Calculated properties

tetragonal Mn₉Be₅Si₁₃ (I4mm) by PBEsol+DMFT at 600 K with a fixed double counting → magnetic ions' share of the states at the poorer edge of the gap by DMFT, taken as 0 if there is no gap or a wide band sets it 0.0 %, mean lasting moment of the Mn atoms by DMFT 0.2 μB
SrMn2O4 (Ama2), double counting: following, kelvin: 600 by PBEsol+DMFT at 600 K → magnetic ions' share of the states at the poorer edge of the gap by DMFT, taken as 0 if there is no gap or a wide band sets it 66 %